Calculated properties

Calculations on Cu substituting for Au in Lu2Au2In in P4/mbm (1 in 12) with r²SCAN yield a lattice parameter a of 7.729 Å, a c-axis length of 3.672 Å, an average bond length at the dopant site (9 nearest neighbors) of 2.887 Å and a change in cell volume per atom of -0.752 %.
Calculations on Re incorporated on the Mo sublattice (site 4 of 4) in W3Mo8 in C2/m, #12 (1 in 24) with r²SCAN yield a lattice parameter a of 9.974 Å, a unit-cell edge length b of 3.156 Å, a c-axis length of 11.37 Å, an average bond length at the dopant site (8 nearest neighbors) of 2.729 Å and a change in cell volume per atom of -0.155 %.
Calculations on N incorporated on the O sublattice (site 3 of 5) in ZnMoO4 in C2/m, #12 (1 in 16) with HSE06 yield a lattice parameter a of 10.27 Å, a unit-cell edge length b of 9.573 Å, a c-axis length of 6.978 Å, an average distance from the dopant atom to the nearest neighboring atom of 1.920 Å and a change in cell volume per atom of 0.146 %.
With r²SCAN, we obtain for Se substituting for Cl (next to 1 Au) in Cs2AgAuCl6 in I4/mmm (1 in 18) a lattice parameter a of 7.315 Å, a c-axis length of 11.17 Å, an average distance from the dopant atom to the nearest neighboring atom of 2.445 Å and a change in cell volume per atom of 0.917 %.
With PBEsol, we obtain for Ni incorporated on the Co sublattice (next to 4 Co, 4 Cu and 4 Fe) in Fe2Co3Cu3 in P-4m2, #115 (16.7% Ni) a lattice parameter a of 3.554 Å, a c-axis length of 6.940 Å, an average bond length at the dopant site (12 nearest neighbors) of 2.484 Å and a change in cell volume per atom of 0.035 %.
Calculations on Cr incorporated on the Nb sublattice in ordered Ta0.75Nb0.25W in Pmmm, #47 (1 in 4) with r²SCAN yield a lattice parameter a of 3.214 Å, a unit-cell edge length b of 4.543 Å, a c-axis length of 9.094 Å, an average bond length at the dopant site (8 nearest neighbors) of 2.729 Å and a change in cell volume per atom of -1.115 %.
Calculations on Mn incorporated on the Mo sublattice (next to 8 Mo) in NbMo3 in Fm-3m, #225 (16.7% Mn) with r²SCAN yield a lattice parameter a of 6.285 Å, an average bond length at the dopant site (8 nearest neighbors) of 2.707 Å and a change in cell volume per atom of -3.822 %.
With PBEsol, we obtain for NiV2O6 in Amm2, #38 a lattice parameter a of 5.140 Å, a unit-cell edge length b of 5.334 Å and a c-axis length of 9.186 Å.